Computed values

Task: estimate the r2SCAN result for the (01-15) surface of SrY2Rh9 in R-3m.
Answer: work function 3.72 eV

Q: What does r2SCAN give for the (10-12) face of Ti3SiN2 in P6_3/mmc, #194?
A: The work function is 3.50 eV.

Task: estimate the r2SCAN result for the (112) face of Fe2GaB2 (iron gallium boride) in I4_1/amd, #141.
Answer: work function 4.72 eV

Q: What does r2SCAN give for the (110) face of Au-Al compound AuAl in P4/nmm, #129?
A: The work function is 4.48 eV.